Simulation summary

La$_{5}$Ni$_{2}$Zn (No. 140) was studied in r²SCAN, where its nearest neighbours (Ni–Ni) equals 2.68 Å, its nearest neighbours (La–Ni) equals 2.92 Å and its nearest neighbours (La–Zn) equals 3.31 Å.